formula  symmetry  system  theory  remark  result
pyrrole adsorbed on diamond(100)-(2×1), with one H on each dimer atom  -  coverage 0.99 per nm², intact  r²SCAN+rVV10  not checked against measurements  adsorption energy (negative if bound) -0.38 eV
N_O in amorphous In-Zn oxide (In:Zn = 1:5)  -  at an O site with original Zn–O bond lengths of 1.96, 1.99, 2.01 and 2.09 Å  r²SCAN  a learned potential made the glass; not checked against measurements, and a related check on crystals missed; a single hole may be bound too weakly; one site in one model  transition level below conduction band (+1/0) 0.39 eV; transition level below conduction band (0/-1) 0.26 eV; transition level above valence band (+1/0) 0.60 eV; transition level above valence band (0/-1) 0.74 eV
α-quartz silica  -  B incorporated on the Si sublattice complexed with interstitial H, M_tot = 1 μ_B at q = -1, M_tot = 0 μ_B at q = -2  HSE06  one charge is never the lowest (negative U); it has rearranged away from the named sites; the pair isn't bound at some charges; one vibration describes it poorly; such values missed their lab check  Huang Rhys factor (charge -1, from the geometry of charge -2) 70; effective phonon energy (charge -1, along the -1/-2 configuration coordinate) 34 meV; Huang Rhys factor (charge -2, from the geometry of charge -1) 41; effective phonon energy (charge -2, along the -1/-2 configuration coordinate) 65 meV; emission width at 0 K (hole capture at charge -2) 0.73 eV
AlMe3 adsorbed on Si(111), with one OH on each top Si atom  -  adsorbed as the whole molecule, 0.87 per square nanometre  r²SCAN+rVV10  an idealized termination  shortest bond from adsorbate Al to surface O 1.96 Å; largest change in Al-C bond length on adsorption 0.023 Å
pristine Ru(0001)  -  reaction [CO2]H* + RuO4 → [CO2]ORuO2(OH)* at a full inhibitor layer of HCOOH (bound by HCOOH → CHO2* + ½ H2; 7.6 per nm²), 1.57 nm² surface unit cell, gas-phase pressure of 10 Pa  transition-state theory on rev-vdW-DF2//r²SCAN+rVV10  not checked against measurements; with estimated vibrations  Arrhenius activation energy of the reaction from the adsorbed state (250 °C) 1.06 eV; log10 of the rate constant of the reaction from the adsorbed state in s⁻¹ (250 °C) 3.0; log10 of the reverse rate constant in s⁻¹ (250 °C) -3.7; log10 of the reaction probability per collision (250 °C) -4.2
cubic yttrium oxide  No. 206  interstitial F, using elemental reference phases for the atomic chemical potentials  rev-vdW-DF2 with HSE06 band edges  a lower state may be missing; not checked against measurements  formation energy with Fermi level in mid gap -3.61 eV; most stable charge with Fermi level in mid gap -1 e
wurtzite Al₀.₇₅Sc₀.₂₅N alloyed with Lu at 12.5% of the cation sites  -  unstressed, one Al₃₀Sc₁₂Lu₆N₄₈ SQS, +P to −P along the lowest unconstrained path located, 48 f.u. switched  GGA-PBEsol  not checked against measurements  switching barrier 54.3 meV per formula unit
chlorinated monoclinic HfO2(-111), with 2.3 terminal Cl and 6.9 bridging Cl per nm²  -  etch step *HfCl3 + HCl(g) → *HfCl3-Cl + H (on 1 O) (HCl splitting its H-Cl bond), 1.31 nm² cell  transition-state theory on HSE06-D3(BJ)//r²SCAN+rVV10  not checked against measurements; includes the strain of a crowded layer  log10 of the rate of crossing the barrier in s⁻¹ (from the gas at 1 Torr, per free site, 25 °C) -17.2; log10 of the rate of crossing the barrier in s⁻¹ (from the gas at 1 Torr, per free site, 250 °C) -8.8; log10 of the rate of crossing the barrier in s⁻¹ (from the gas at 1 Torr, per free site, 600 °C) -4.3; log10 of the rate constant of crossing the barrier in s⁻¹ (from the adsorbed state, 25 °C) -12.8; log10 of the rate constant of crossing the barrier in s⁻¹ (from the adsorbed state, 250 °C) -2.4; log10 of the rate constant of crossing the barrier in s⁻¹ (from the adsorbed state, 600 °C) 3.1
alumina  -  knocked-on oxygen atom, corundum phase, 190 atoms, 0 K, one run, recoil atom 4-fold coordinated by Al, initial kinetic energy 42.8 eV, directed at ≈3° to [112̄0] and 24° to the vector toward a coordinating atom, along a line passing 0.2 Å from the O atom 4.8 Å in front  PBEsol on r²SCAN geometries  not checked against measurements  potential energy over the perfect crystal's (at the trajectory's highest frame) 28.70 eV
clean tungsten (110) surface  -  ordered monolayer of the carboxylic acid C19H38O2 (R-COOH → RCOO* + ½ H2, R = octadecyl), Γ = 4.72 molecules nm⁻², 1/cell  rev-vdW-DF2  this kind of calculation missed its lab check; such tilts were far too large  tilt of the tails from the surface normal 33 degrees
a-In–Ga–Zn–O with cation ratio In:Ga:Zn = 1:2:1  -  O atom (bonded to 2 Ga and 1 Zn at 1.87 to 1.97 Å), non-defective cell, melt-quench realization 4  r²SCAN with semicore states  such values missed their lab check; a learned potential made the glass  quadrupole coupling C_Q of ¹⁷O 5.42 MHz
the gas-phase dissociation La(OH) → La + OH  -  -  PBE0-D3(BJ)//ωB97X-D3(BJ)  not checked against measurements; an atom's spin-orbit lowering may be too small  bond dissociation energy at 0 K 5.21 eV
InCp adsorbed on bare β-Ga2O3(010)  -  coverage 0.73 per nm², intact  r²SCAN+rVV10  not checked against measurements; partly dissociated, with a bond stretched by over 18%; the surface is metastable, as it has a lower form  adsorption energy (negative if bound) -2.45 eV
cubic ruthenium aluminide  No. 221  self-supporting film (orientation (110), thickness 0.84 nm), 4-atomic-layer film with current flowing along [11̄0] at 300 K  PBEsol + non-self-consistent spin-orbit coupling on rescaled r²SCAN geometries  not checked against measurements; functionals differ widely on its moments  ballistic conductance per width (Fermi level shifted by -0.2 eV) 9.24 G₀/nm; ballistic conductance per width (Fermi level shifted by -0.1 eV) 9.33 G₀/nm; ballistic conductance per width (Fermi level shifted by +0.1 eV) 7.88 G₀/nm; ballistic conductance per width (Fermi level shifted by +0.2 eV) 7.07 G₀/nm
bare Ru(0001) versus methylated amorphous SiO2 (a model of SiOCH), with 2.8 Si-CH3 and 1.4 OH per nm²  -  initial uptake of bis(ethylcyclopentadienyl)ruthenium after the inhibitor iodoethane (100 Pa; a full layer wherever it stays), precursor at 10 Pa  transition-state theory on rev-vdW-DF2//r²SCAN+rVV10 (no better than guessing on published processes)  this method missed its lab check on sticking probabilities; first steps on ideal surfaces, not a film's selectivity; one patch of a glass that a learned potential made; the limits are for a further step that takes 1 s or no time; the slab may have a lower form; this approach missed its lab check on selectivity; uptake on Ru(0001) is rough; uptake on SiOCH may be too high  lower limit of log10 of the uptake rate on Ru(0001) over that on SiOCH (150 °C) 9.7; upper limit of log10 of the uptake rate on Ru(0001) over that on SiOCH (150 °C) 12.7
gas-phase reaction [AlHCl2]2 → 2 AlHCl2  -  -  ωB97M-V//PBE0-D3(BJ)  not checked against measurements  dissociation enthalpy at 298 K 123.7 kJ/mol; Gibbs energy of reaction at 298 K and 1 bar 72 kJ/mol; Gibbs energy of reaction at 500 K and 1 bar 36 kJ/mol; Gibbs energy of reaction at 700 K and 1 bar 1 kJ/mol
Ni/Si-terminated NiSi(111) with adsorbed cyclo-C(CH₂CH₃)CH₂CH₂CH₂CH  -  -  rev-vdW-DF2  -  shortest bond from adsorbate C to surface Si 1.96 Å; longest C-C bond length within the adsorbate 1.57 Å
reaction Ti(N(CH3)2)2Cl2* + H* → Ti(N(CH3)2)Cl2* + HN(CH3)2* on N/Ti-terminated TiN(100)  -  -  optB88-vdW//rev-vdW-DF2  this method puts whole depositions too far uphill  reaction energy (each species adsorbed separately) 0.57 eV
C in place of Si close to the boundary between the SiO₂ film and the 4H-SiC(11̄00) substrate  -  on the 4H-SiC side, 2.0 Å from interface 1, site with 4 C nearest neighbors  TASK  one site in one model; includes a wider rearrangement of the stack; the same calculation in HSE06 missed its lab check  effective correlation energy U (charge +1) 2.24 eV
[MoO₃(C₂O₄)]2- in aqueous media  -  distorted trigonal bipyramidal, singlet, ligand bound by 2 carboxyl O; ligand, in any protonation state: oxalate  ωB97M-V/SMD//B3LYP-D4 with no outer waters  -  intrinsic atomic orbital charge on Mo 1.83 e; intrinsic atomic orbital charge on the oxalate ligand -1.49 e; mean intrinsic atomic orbital charge per oxo ligand -0.78 e
NiCp2 adsorbed on Ir(111), with a quarter layer of O in fcc hollows (2×2)  -  coverage 0.98 per nm², intact  vdW-DF2  not checked against measurements; partly dissociated, with a bond stretched by over 18%  adsorption energy (negative if bound) -0.93 eV
Co-rich antiphase boundary on (1 1 1) with displacement vector 1/2[1 0 0] in fluorite CoSi2  -  -  RPBE  not checked against measurements  antiphase boundary energy (at the chemical potential of elemental Si) 0.396 J/m²
one Ne atom on free-standing monolayer h-BN with a divacancy  -  -  HSE06-D3(BJ) on r²SCAN+rVV10 geometries  r2SCAN+rVV10 missed its lab check on the few such cases measured  adsorption energy (in its physisorption well, negative if bound) -0.029 eV; energy relative to the free gas (in its well within the opening) -0.030 eV
gas-phase dissociation CF3CH2CHF2⁻ (rearranged) → CHF2CHCF3⁻ + H  -  parent molecule: 1,1,1,3,3-pentafluoropropane  ωB97M-V//ωB97X-D3(BJ)  not checked against measurements; the ion is at best metastable  dissociation energy at 0 K 1.57 eV
a-In–Ga–Zn–O with cation ratio In:Ga:Zn = 1:1:2  -  O atom (bonded to 1 Ga and 2 Zn; 2.90 Å from the defect) at an O vacancy holding one H (charge -1; as H on metal; the missing O was bonded to 2 In and 2 Zn; nearest metals Zn at 1.6 Å, In at 1.9 Å, Zn at 2.3 Å, In at 2.8 Å and Zn at 3.5 Å)  LAK on r²SCAN geometries  such values missed their lab check; a learned potential made the glass; metals trap two of the electrons, and in HSE06 such forms are almost never as stable as charge +1  quadrupole coupling C_Q of ¹⁷O 4.14 MHz
4H-silicon carbide  No. 186  C self-interstitial complexed with interstitial F, 4H polytype, charge -2, spin 1/2, about Cs symmetry, nucleus: C with 4 Si at 1.84 to 1.90 Å, 2.64 Å from the atom with the most spin, mean of 2 alike  HSE06  -  principal ¹³C hyperfine value (smallest in size) 57.5 MHz; principal ¹³C hyperfine value (middle in size) 57.9 MHz; principal ¹³C hyperfine value (largest in size) 72.3 MHz; core-polarization part of the isotropic ¹³C hyperfine coupling -3.91 MHz
a-In–Ga–Zn–O with cation ratio In:Ga:Zn = 1:3:6  -  O atom (neighbours Ga at 1.84 Å (which has 4 O), Zn at 2.04 Å (4 O), Zn at 2.06 Å (4 O), In at 2.20 Å (6 O); 3.68 Å from the defect) at an O vacancy (charge +2; the missing O was bonded to 2 In, 1 Ga and 1 Zn; nearest metals In at 2.0 Å, Zn at 2.2 Å, Ga at 2.3 Å, In at 2.7 Å and Zn at 3.3 Å)  HSE06 ΔSCF on r²SCAN geometries  not checked against measurements; a learned potential made the glass; includes a lasting rearrangement of the glass; without the cell's charged background, about 0.2 eV higher per unit of positive charge  core-level O 1s binding-energy shift (relative to its element's mean in the defect-free film) 0.30 eV
the reaction N(CH3)2* + H2O* → HN(CH3)2* + OH* on Mo(110)  -  -  r²SCAN+rVV10//rev-vdW-DF2  the same calculation in rev-vdW-DF2 missed its lab check  activation barrier from the separately adsorbed reactants 0.46 eV
substitutional nitrogen impurity (N_O) in amorphous InGaZnO₄  -  fourfold O site in the pristine host, with Ga at 1.83 Å and In at 2.11, 2.18 and 2.27 Å  HISS  a learned potential made the glass; not checked against measurements, and a related check on crystals missed; one site in one model  transition level below conduction band (+1/-1) 1.39 eV; transition level above valence band (+1/-1) 2.00 eV
the aqueous equilibrium [Ru(H2O)6]³⁺ + C7H5N2⁻ ⇌ [Ru(C7H6N2)(OH)(H2O)4]²⁺ + H2O  -  ligand, in any protonation state: benzimidazole  r²SCAN-D4/SMD//B3LYP-D4 with 12 explicit outer waters  the same calculation in ωB97M-V/SMD missed its lab check; the method's mean absolute error on like measurements is 1.9 log units  log10 of the binding constant at 25 °C 21.7
Al8Mo3  C2/m  interstitial Cl, cell with β = 101°  RPBE  not checked against measurements; may not be converged with the cell's size  formation energy relative to that of Cl's most stable site (extreme Al-rich limit, where a native defect costs no energy) 3.28 eV; formation energy relative to that of Cl's most stable site (extreme Mo-rich limit, where a native defect costs no energy) 1.80 eV; formation energy relative to that of Cl's most stable site (chemical potentials midway between their two extremes) 2.09 eV
wurtzite Ga₀.₇₅Sc₀.₂₅N alloyed with B at 4.17% of the cation sites  -  zero stress, one Ga₃₄Sc₁₂B₂N₄₈ SQS supercell, coherent switching path through the planar layered-hexagonal structure  r²SCAN+rVV10  -  volume per cation site (at the transition state) 22.89 Å³; c/a ratio (at the transition state) 1.391; calculated band gap (at the transition state) 2.0 eV